HfSiO4 (space group I41/amd), Ni migration by the interstitial mechanism, path: the lowest for long-range travel along one line, charge +2 | HSE06 hybrid DFT (remark: the supercell may bias an open shell's anisotropy; not checked against measurements) | ΔP_min, lowest principal value of the transition-state elastic dipole tensor less the orientational average of the ground-state one (P > 0 for expansion) -1.2 eV | middle principal value of the elastic dipole difference between the transition state and the orientational average of the ground state, positive for expansion 3.4 eV | largest principal value of the saddle-point elastic dipole tensor relative to the orientationally averaged ground-state dipole tensor (positive for lattice expansion) 6.4 eV
wurtzite BeO (space group P63mc), K migration by the interstitial mechanism, path: the lowest for long-range travel within one plane, charge +1 | r2SCAN meta-GGA (remark: not checked against measurements) | ΔP_min, lowest principal value of the transition-state elastic dipole tensor less the orientational average of the ground-state one (P > 0 for expansion) -10.2 eV | middle principal value of the elastic dipole difference between the transition state and the orientational average of the ground state, positive for expansion -7.5 eV | largest principal value of the saddle-point elastic dipole tensor relative to the orientationally averaged ground-state dipole tensor (positive for lattice expansion) 18.6 eV